r²SCAN run on L10 PtNi (P4/mmm) finished: density of states at the Fermi energy including spin-orbit interaction = 1.00 per eV per atom, cohesion energy calculated with SO coupling = 4.98 eV atom⁻¹
r2SCAN+rVV10 run on Ba8As5S (I-4) finished: 16 component of the elastic stiffness tensor in Voigt notation = -0.9 GPa
r2SCAN+rVV10 shifted to the HSE06 gap run on hexagonal ScGdH₂Cl₄ (P6̄m2) finished: refractive index in the long-wavelength limit = 2.05, optical dielectric constant = 4.18, optical constant n at 589 nm = 2.11, long-wavelength Δn = 0.158, birefringence Δn at 589 nm = 0.190, Abbe's number = 23
r2SCAN+rVV10 run on triclinic C₁₀H₇CuN₇O (P1̄) finished: hole mass m_h at 7° off the b-axis = 27 m_e
r2SCAN+rVV10 run on monoclinic CoCa₂ (C2/m) finished: number of electrons per f.u. not assigned to any atom = 0.04
r²SCAN run on tetragonal In₃Au₄ (I4/mmm) finished: avg. Bader charge (Au) = -0.54 e, avg. Bader charge (In) = 0.71 e
r²SCAN run on orthorhombic Cu₅PtNi₆ (Immm) finished: magnitude of the spin contribution to the nickel magnetic moment in the presence of SOC = 0.50 μB, magnitude of the spin contribution to the platinum magnetic moment in the presence of SOC = 0.24 μB, net spin magnetic moment including spin–orbit interaction = 3.11 μB per formula unit
r2SCAN+U run on monoclinic NpIn₃Br₇ (Cm) finished: cell volume per atom = 36.0 A^3/atom
r²SCAN run on orthorhombic In₆PdRhBa₂ (Immm) finished: plasma energy = 2.63 eV, RMS Fermi velocity = 4.69 ×10⁵ m/s, interconnect figure of merit ρλ = 34.8 ×10⁻¹⁶ Ω m², minimum plasma frequency = 2.57 eV, maximum plasma frequency = 2.68 eV, resistivity × MFP along the best axis = 33.1 ×10⁻¹⁶ Ω m²
r²SCAN run on Sc2MgIn2 (P4/mbm) finished: density of states at the Fermi energy = 0.65 per eV per atom
r²SCAN run on monoclinic K₃RbSb₂O₅ (Cm) finished: 5p-projected electron count per Sb site in the occupied bands = 1.8, occupied Sb 5p band center relative to the valence band maximum = -2.81 eV, 2p-projected electron count per O site in the occupied bands = 5.1, occupied O 2p band center relative to the valence band maximum = -1.81 eV
r2SCAN+rVV10 run on trigonal Ti₅MnS₁₀ (P3̄m1) finished: saturation magnetization = 0.12 T, degree of spin polarisation at the Fermi energy = -57 %
r2SCAN+U run on orthorhombic NpSr₂O₄ (Pbam) finished: EFG V_zz (Sr) = -5.14 ×10²¹ V/m², η of the EFG at Sr = 0.54, modulus of the strontium nuclear quadrupole coupling e²Qq/h = 37.9 MHz, Sr NQR frequency ν_NQR (highest line) = 6.17 MHz
r²SCAN run on monoclinic Sn₈Au₂Pt (C2/m) finished: 11 component of the elastic stiffness tensor in Voigt notation = 114 GPa, 12 component of the elastic stiffness tensor in Voigt notation = 50.0 GPa, 13 component of the elastic stiffness tensor in Voigt notation = 61.6 GPa, 22 component of the elastic stiffness tensor in Voigt notation = 62.7 GPa, 23 component of the elastic stiffness tensor in Voigt notation = 61.3 GPa, 33 component of the elastic stiffness tensor in Voigt notation = 79.7 GPa
r²SCAN run on Heusler Rh2MnSn (Fm-3m) finished: volume-normalised absorption cross-section of a small spherical particle in water over 400–700 nm = 16 μm²/μm³, volume-normalised absorption cross-section of a small spherical particle in water over 700–1350 nm = 7.8 μm²/μm³
r²SCAN run on tetragonal TiZr₃Ba₄O₁₂ (P4/mmm) finished: 11 component of the elastic stiffness tensor in Voigt notation = 317 GPa, 12 component of the elastic stiffness tensor in Voigt notation = 89.9 GPa, 13 component of the elastic stiffness tensor in Voigt notation = 89.9 GPa, 33 component of the elastic stiffness tensor in Voigt notation = 319 GPa, 44 component of the elastic stiffness tensor in Voigt notation = 97.5 GPa, 66 component of the elastic stiffness tensor in Voigt notation = 97.9 GPa
r2SCAN+rVV10 run on Li3CuI4 (I-42m) finished: convex hull distance ΔE_hull = 20 meV per atom, cohesive energy per atom = 2.90 eV atom⁻¹, density = 4.03 g/cm^3, DFT+SOC formation energy = -1.037 eV atom⁻¹
HSE06 run on Sn3W(PO4)6 (R3) finished: calculated lowest direct bandgap = 4.22 eV, calculated band gap in the presence of spin-orbit coupling = 4.09 eV, calculated minimum direct band gap with spin-orbit coupling = 4.10 eV
r²SCAN run on monoclinic Zn₃Ni₂La₄ (C2/m) finished: volume-normalised absorption cross-section of a small spherical particle in water over 400–700 nm = 18 μm²/μm³, volume-normalised absorption cross-section of a small spherical particle in water over 700–1350 nm = 5.0 μm²/μm³
r²SCAN run on rhombohedral Zn₂Cu₇Sc₃ (R3̄m) finished: spectral width of the hyperbolic regime = 0.00 eV, ⟨ε_2^inter⟩ (800–2500 nm) = 42
r²SCAN run on orthorhombic Cr₂W₃VB₄ (Amm2) finished: 3d-projected electron count per V site in the occupied bands = 3.9, band center ε_3d − E_F of occupied V states = -2.85 eV, 5d-projected electron count per W site in the occupied bands = 4.9, band center ε_5d − E_F of occupied W states = -4.22 eV, 3d-projected electron count per Cr site in the occupied bands = 5.1, band center ε_3d − E_F of occupied Cr states = -2.66 eV
r²SCAN run on orthorhombic PtCo₃Mn₄ (Pmmm) finished: formation energy = -0.25 eV atom⁻¹
r²SCAN run on monoclinic Au₃Ag₇ (C2/m) finished: cell volume per atom = 17.3 A^3/atom
r²SCAN run on tetragonal IrRh₃Sr₂As₄ (P4̄m2) finished: 11 component of the elastic stiffness tensor in Voigt notation = 173 GPa, 12 component of the elastic stiffness tensor in Voigt notation = 79.6 GPa, 13 component of the elastic stiffness tensor in Voigt notation = 103 GPa, 33 component of the elastic stiffness tensor in Voigt notation = 181 GPa, 44 component of the elastic stiffness tensor in Voigt notation = 60.8 GPa, 66 component of the elastic stiffness tensor in Voigt notation = 29.1 GPa